DFT results

- bare MgO(100) surface, surface Mg atom (bonded to 5 O, and to Cl of the adsorbate; level with the adsorbate-free surface's top heavy atom; one of 4 alike) beside intact adsorbed HfCl4, coverage = 0.71/nm2: HSE06 ΔSCF on r2SCAN+rVV10 geometries (remark: its lab check passed, but had no case like this; a bond of the surface opens) EB(Mg 2p3/2) − EB(substrate Mg 2p3/2) 0.92 eV